Within r2SCAN-D4//ωB97X-D3(BJ), the gas-phase dissociative ionization e⁻ + SiF2(OSiMe3) → SiF(OSiMe3)⁺ + F + 2 e⁻ (remark: not checked against measurements) is found to have a thermochemical threshold energy at 0 K of 13.59 eV.
the gas-phase dissociative electron attachment e⁻ + CH2NHMe → NHMe + CH2⁻ (parent molecule: methylaminomethyl radical) was studied in B2GP-PLYP-D3(BJ)//ωB97X-D3(BJ) (remark: not checked against measurements), where its thermochemical threshold energy at 0 K equals 3.64 eV.
the gas-phase dissociative ionization e⁻ + AlH(CF3) → Al(CF3) + H⁺ + 2 e⁻ was studied in ωB97M-V//ωB97X-D3(BJ) (remark: not checked against measurements), where its thermochemical threshold energy at 0 K equals 15.17 eV.
the gas-phase dissociative ionization e⁻ + GaMe2(OH) → GaMe2 + OH⁺ + 2 e⁻ was studied in CCSD(T)//ωB97X-D3(BJ) (remark: not checked against measurements), where its thermochemical threshold energy at 0 K equals 17.69 eV.
the gas-phase ion-pair formation e⁻ + NbO(OMe) → Nb(OMe)⁺ + O⁻ + e⁻ was studied in B2GP-PLYP-D3(BJ)//ωB97X-D3(BJ) (remark: not checked against measurements), where its thermochemical threshold energy at 0 K equals 12.34 eV.
dissociative electron capture by gaseous TeO(OH) to give Te(OH) + O⁻ was studied in r2SCAN-D4//ωB97X-D3(BJ) (remark: not checked against measurements), where its thermochemical threshold energy at 0 K equals 2.54 eV.
Within ωB97M-V//ωB97X-D3(BJ), the gas-phase dissociative ionization e⁻ + Al(allyl)2 → Al(allyl)⁺ (rearranged) + allyl + 2 e⁻ (remark: not checked against measurements) is found to have a thermochemical threshold energy at 0 K of 8.56 eV.
Within PBE0-D3(BJ)//ωB97X-D3(BJ), the gas-phase dissociative electron attachment e⁻ + InMe(PH3) → In(PH3)⁻ + CH3 (remark: not checked against measurements) is found to have a thermochemical threshold energy at 0 K of 1.72 eV.
Within CCSD(T)//ωB97X-D3(BJ), the gas-phase ion-pair formation e⁻ + [AlMe2Cl]2 → AlMe2Cl⁺ + AlMe2Cl⁻ + e⁻ (remark: not checked against measurements) is found to have a thermochemical threshold energy at 0 K of 10.51 eV.
Within PBE0-D3(BJ)//ωB97X-D3(BJ), the gas-phase ion-pair formation e⁻ + SiMe3(OH) → SiMe2(OH)⁺ + CH3⁻ + e⁻ (remark: not checked against measurements) is found to have a thermochemical threshold energy at 0 K of 10.11 eV.
the gas-phase dissociative electron attachment e⁻ + GeMeI → GeMe⁻ + I was studied in r2SCAN-D4//ωB97X-D3(BJ) (remark: not checked against measurements), where its thermochemical threshold energy at 0 K equals 1.98 eV.
Within CCSD(T)//ωB97X-D3(BJ), the gas-phase dissociative ionization e⁻ + CClBrI2 → CClI2⁺ + Br + 2 e⁻ is found to have a thermochemical threshold energy at 0 K of 9.80 eV.
Within CCSD(T)//ωB97X-D3(BJ), dissociative electron capture by gaseous CF3CH2OH to give CF3CHOH + H⁻ (parent molecule: 2,2,2-trifluoroethanol) (remark: not checked against measurements) is found to have a thermochemical threshold energy at 0 K of 3.39 eV.
Within B2GP-PLYP-D3(BJ)//ωB97X-D3(BJ), the gas-phase dissociative electron attachment e⁻ + COS → CS + O⁻ (remark: not checked against measurements) is found to have a thermochemical threshold energy at 0 K of 5.61 eV.
the gas-phase dissociative electron attachment e⁻ + MoCl5 → MoCl4⁻ + Cl was studied in B2GP-PLYP-D3(BJ)//ωB97X-D3(BJ) (remark: not checked against measurements), where its thermochemical threshold energy at 0 K equals -0.65 eV.
Within PBE0-D3(BJ)//ωB97X-D3(BJ), the gas-phase dissociative ionization e⁻ + WCl5(OiPr) → WCl5⁺ + OiPr + 2 e⁻ (remark: not checked against measurements) is found to have a thermochemical threshold energy at 0 K of 11.42 eV.
Within B2GP-PLYP-D3(BJ)//ωB97X-D3(BJ), the gas-phase ion-pair formation e⁻ + tBuCHO → (CH3)2CCHO⁺ + CH3⁻ + e⁻ (parent molecule: 2,2-dimethylpropanal) (remark: not checked against measurements) is found to have a thermochemical threshold energy at 0 K of 11.34 eV.
the gas-phase dissociative ionization e⁻ + CoH(chd) → Co(chd)⁺ + H + 2 e⁻ (chd: 1,3-cyclohexadiene) was studied in r2SCAN-D4//ωB97X-D3(BJ) (remark: not checked against measurements), where its thermochemical threshold energy at 0 K equals 9.15 eV.
Within PBE0-D3(BJ)//ωB97X-D3(BJ), the gas-phase dissociative electron attachment e⁻ + Si(allyl)(OMe)3 → Si(allyl)(OMe)2⁻ (rearranged) + OCH3 (remark: not checked against measurements) is found to have a thermochemical threshold energy at 0 K of 3.68 eV.
the gas-phase dissociative ionization e⁻ + ZrF4(OMe2) → ZrF3(OMe2)⁺ + F + 2 e⁻ was studied in PBE0-D3(BJ)//ωB97X-D3(BJ) (remark: not checked against measurements), where its thermochemical threshold energy at 0 K equals 12.34 eV.
the gas-phase dissociative electron attachment e⁻ + n-C6H14 → CH3CH2CHCH2CH2CH3 + H⁻ (parent molecule: hexane) was studied in B2GP-PLYP-D3(BJ)//ωB97X-D3(BJ) (remark: not checked against measurements), where its thermochemical threshold energy at 0 K equals 3.59 eV.
Within r2SCAN-D4//ωB97X-D3(BJ), dissociative electron capture by gaseous SiH3(CF3) to give SiH2(CF3) + H⁻ (remark: not checked against measurements) is found to have a thermochemical threshold energy at 0 K of 3.08 eV.
Within PBE0-D3(BJ)//ωB97X-D3(BJ), the gas-phase dissociative electron attachment e⁻ + Rh(iPr-amd)(CO) → Rh(CO) + iPr-amd⁻ (iPr-amd: N,N'-diisopropylacetamidinato) (remark: not checked against measurements) is found to have a thermochemical threshold energy at 0 K of 1.44 eV.
the gas-phase dissociative electron attachment e⁻ + InH2F → InHF⁻ + H was studied in PBE0-D3(BJ)//ωB97X-D3(BJ) (remark: not checked against measurements), where its thermochemical threshold energy at 0 K equals 0.88 eV.
Within PBE0-D3(BJ)//ωB97X-D3(BJ), the gas-phase dissociative ionization e⁻ + IrCp(CO)(N2) → Ir(CO)(N2) + Cp⁺ + 2 e⁻ (remark: not checked against measurements) is found to have a thermochemical threshold energy at 0 K of 11.73 eV.
the gas-phase ion-pair formation e⁻ + SnH2(vinyl) → SnH(vinyl)⁺ (rearranged) + H⁻ + e⁻ was studied in PBE0-D3(BJ)//ωB97X-D3(BJ) (remark: not checked against measurements), where its thermochemical threshold energy at 0 K equals 7.81 eV.
the gas-phase dissociative ionization e⁻ + InCl(NH2) → In(NH2) + Cl⁺ + 2 e⁻ was studied in B2GP-PLYP-D3(BJ)//ωB97X-D3(BJ) (remark: not checked against measurements), where its thermochemical threshold energy at 0 K equals 15.07 eV.
the gas-phase ion-pair formation e⁻ + TaCl4(OSiMe3) → TaCl4⁻ + OSiMe3⁺ (rearranged) + e⁻ was studied in ωB97M-V//ωB97X-D3(BJ) (remark: not checked against measurements; a ground state's spin is unsure), where its thermochemical threshold energy at 0 K equals 8.87 eV.
GeO⁺ formation from gas-phase GeOF (e⁻ + GeOF → GeO⁺ + F + 2e⁻) was studied in B2GP-PLYP-D3(BJ)//ωB97X-D3(BJ) (remark: not checked against measurements), where its thermochemical threshold energy at 0 K equals 13.29 eV.
Within PBE0-D3(BJ)//ωB97X-D3(BJ), the electron-induced dipolar dissociation of gaseous Si(O)HBr into Br⁻ and rearranged Si(O)H⁺ (remark: not checked against measurements) is found to have a thermochemical threshold energy at 0 K of 6.84 eV.
the gas-phase dissociative ionization e⁻ + PHMe → PH + CH3⁺ + 2 e⁻ was studied in CCSD(T)//ωB97X-D3(BJ) (remark: not checked against measurements), where its thermochemical threshold energy at 0 K equals 12.60 eV.
CBr⁻ formation by electron attachment to gas-phase BrCN with loss of a neutral nitrogen atom (parent molecule: cyanogen bromide) was studied in r2SCAN-D4//ωB97X-D3(BJ) (remark: not checked against measurements), where its thermochemical threshold energy at 0 K equals 6.20 eV.